Calculated properties

Within r2SCAN+U, NaZnCrCl6 (P-31c) is found to have a field gradient Vzz (Cl) of -11.2 ×10²¹ V/m², a field gradient's asymmetry (Cl) of 0.74, a quadrupole coupling size (Cl) of 22.2 MHz and a highest NQR line (Cl) of 12.1 MHz.
actinium platinum iodide (AcPtI) (P-3m1, trigonal) was studied in r2SCAN+rVV10, where its field gradient Vzz (Ac) equals -4.05 ×10²¹ V/m², its field gradient's asymmetry (Ac) equals 0.00, its field gradient Vzz (I) equals 0.94 ×10²¹ V/m², its field gradient's asymmetry (I) equals 0.00, its quadrupole coupling size (I) equals 15.6 MHz and its highest NQR line (I) equals 4.67 MHz.
Within DFT (r2SCAN), VW (P4/nmm) is found to have a field gradient Vzz (V) of 0.10 ×10²¹ V/m², a field gradient's asymmetry (V) of 0.00, a quadrupole coupling size (V) of 0.130 MHz, a highest NQR line (V) of 0.028 MHz, a field gradient Vzz (W) of -1.61 ×10²¹ V/m² and a field gradient's asymmetry (W) of 0.00.
Within r2SCAN+rVV10, C<sub>10</sub>H<sub>16</sub>N<sub>4</sub>O<sub>7</sub>Zn (P-1, triclinic) is found to have a field gradient Vzz (Zn) of -5.31 ×10²¹ V/m², a field gradient's asymmetry (Zn) of 0.69, a quadrupole coupling size (Zn) of 15.7 MHz and a highest NQR line (Zn) of 4.36 MHz.
Within r2SCAN+U, monazite-type PuPO<sub>4</sub> is found to have a field gradient Vzz (P) of -0.88 ×10²¹ V/m² and a field gradient's asymmetry (P) of 0.40.
Within DFT (r2SCAN), strontium palladium fluoride (Sr<sub>2</sub>PdF<sub>6</sub>) (Cmce, orthorhombic) is found to have a field gradient Vzz (Sr) of 2.35 ×10²¹ V/m², a field gradient's asymmetry (Sr) of 0.70, a quadrupole coupling size (Sr) of 17.3 MHz and a highest NQR line (Sr) of 2.77 MHz.
KCrP<sub>2</sub>SeS<sub>6</sub> (C2, monoclinic) was studied in r2SCAN+rVV10, where its field gradient Vzz (K) equals 1.24 ×10²¹ V/m², its field gradient's asymmetry (K) equals 0.79, its quadrupole coupling size (K) equals 1.81 MHz, its highest NQR line (K) equals 0.994 MHz, its field gradient Vzz (Cr) equals -0.88 ×10²¹ V/m² and its field gradient's asymmetry (Cr) equals 0.02.
Within r2SCAN+rVV10, FrNaS (P4/nmm) is found to have a field gradient Vzz (S) of 0.47 ×10²¹ V/m², a field gradient's asymmetry (S) of 0.00, a quadrupole coupling size (S) of 0.795 MHz and a highest NQR line (S) of 0.398 MHz.